crystal & space group & system & theory & remark & result \\
\hline
isolated system of one neutral gallium atom and one neutral xenon atom & - & lowest electronic state found, unrestricted calculation & scalar-relativistic r2SCAN & - & number of spin-up minus spin-down electrons with the atoms 0.7 Å apart 3; number of spin-up minus spin-down electrons with the atoms 0.8 Å apart 1; number of spin-up minus spin-down electrons with the atoms 0.9 Å apart 1; number of spin-up minus spin-down electrons with the atoms 1 Å apart 1; number of spin-up minus spin-down electrons with the atoms 1.1 Å apart 1; number of spin-up minus spin-down electrons with the atoms 1.2 Å apart 1 \\
amorphous InGaZnO4 & - & In atom (bonded to 6 O at 2.07 to 2.35 Å), defect-free, quenched sample 7 & r2SCAN with semicore states & such values missed their lab check, which had only other elements; a learned potential made the glass & C_Q(¹¹⁵In) -284 MHz \\
Mo on Ru's site in amorphous Ru50Ta50 & - & mean over sites & DFT-r2SCAN & not checked against measurements; a learned potential made the glass; only 2 sites gave a value & site-substitution energy against elemental bulk Mo and Ru 0.71 eV \\
amorphous In-Ga-Zn oxide (In:Ga:Zn = 5:1:6) & - & 11 O atoms (those within 4 Å of the defect) at interstitial H (charge -1; as H on metal; nearest metals In at 1.9 Å, In at 2.0 Å, In at 2.2 Å, Zn at 2.9 Å and In at 3.5 Å) & DFT-r2SCAN & not checked against measurements; a learned potential made the glass; usually not the lowest form at this charge; includes a lasting rearrangement of the glass; without the cell's charged background, about 0.2 eV higher per unit of positive charge & mean initial-state ΔE_B(O 1s) relative to the same atoms with no defect -0.06 eV \\
reaction Al(N(CH3)2)2(Cp)* → Al(N(CH3)2)(Cp)* + N(CH3)2* on Al-terminated γ-TiAl(110) & - & - & harmonic transition-state theory on rev-vdW-DF2 & this method missed its lab check on barriers & log10 of the forward rate constant in s⁻¹ at 200 °C 9.4; log10 of the forward rate constant in s⁻¹ at 300 °C 10.1; log10 of the forward rate constant in s⁻¹ at 400 °C 10.6; log10(k_rev/s⁻¹) at 300 °C, per site at unit coverages 5.8; common logarithm of the reaction probability per molecule striking the surface from the gas at 300 °C 0.0 \\
orthorhombic titanium monosilicide (TiSi) & Pnma, orthorhombic & V_TiV_Si & r2SCAN + transition-state theory with r2SCAN vibrations & this method missed its lab check on diffusion in compounds; uses lower magnetic states in which it wasn't relaxed & log10 of the defect diffusion coefficient along the b axis in cm²/s at 300 °C -14.1 \\
rock-salt TiN & Fm-3m & H migration by the interstitial mechanism, path: the lowest for long-range travel & DFT-r2SCAN & not checked against measurements & migration energy 0.44 eV \\
SiClOCH(CH3)2(ads) → CH3CH(CH3)O(ads) + SiCl(ads) on C49-TiSi2(021) (Si termination, a < c < b) & - & - & rev-vdW-DF2 & not checked against measurements & ΔE_rxn (species adsorbed separately) -0.69 eV \\
layered hexagonal (held flat) GaN with Ca on 8.33% of the cation sites and Zr on 8.33% of the cation sites & - & stress-free, one quasi-random Ga40Ca4Zr4N48 cell & HSE06 on r2SCAN+rVV10 geometries & not checked against measurements & valence-band maximum relative to that of the wurtzite phase, aligned at the anions 0.49 eV; conduction band minimum relative to that of the wurtzite phase, anion-aligned -0.06 eV \\
CHC(CH)OH* dissociation into CHCOH* and CH* on Ni(111) & - & - & RPBE//rev-vdW-DF2 & not checked against measurements & ΔE_rxn (species adsorbed separately) -0.12 eV \\
isolated system of one neutral silicon atom and one neutral tellurium atom & - & lowest-lying state found, rV(r)/(Z_1Z_2) in atomic units & scalar-relativistic r2SCAN & not checked against measurements & φ(r = 2 Å) -0.000676 \\
complexation equilibrium [MnF4(H2O)2]⁻(aq) + F⁻(aq) ⇌ [MnF5(H2O)]²⁻(aq) + H2O & - & - & PBE0-D3(BJ)/SMD//B3LYP-D4 with 12 explicit outer waters & the same calculation in ωB97M-V/SMD missed its lab check; the method's mean absolute error on like measurements is 2.2 log units & base-10 logarithm of the binding constant K at 25 °C -0.9 \\
Sc-substituted wurtzite GaN (33.3% cation-site substitution) & - & (0001) film, +1% biaxial strain, one Ga32Sc16N48 SQS & DFT-PBEsol & not checked against measurements & clamped static relative permittivity perpendicular to the c axis 11.48; ε_33^S (static) 14.70 \\
amorphous In-Ga-Zn oxide (In:Ga:Zn = 3:1:1) & - & O atom (bonded to 4 In; 3.81 Å from the defect) at an O vacancy holding one H (charge +1; as H on metal; the missing O was bonded to 3 In and 1 Ga; nearest metals Ga at 2.0 Å, In at 2.3 Å, In at 2.4 Å, In at 2.5 Å and In at 2.9 Å) & DFT-r2SCAN & not checked against measurements; a learned potential made the glass; without the cell's charged background, about 0.2 eV higher per unit of positive charge; with the core hole its sign may differ & initial-state O 1s core-level binding energy shift relative to the O average in the defect-free film 0.17 eV; change in the atom's initial-state O 1s binding energy on introducing the defect 0.14 eV \\
dissociative ionization of gaseous ZrF(OH)2 to ZrF(OH)⁺ + OH + 2e⁻ by electron impact & - & - & CCSD(T)//ωB97X-D3(BJ) & not checked against measurements & E_th (thermochemical, 0 K) 12.49 eV \\
Li_Ti in a-Ti42C17N41 & - & average over sites & DFT-r2SCAN & not checked against measurements; a learned potential made the glass & site-substitution energy against elemental bulk Li and Ti 2.14 eV \\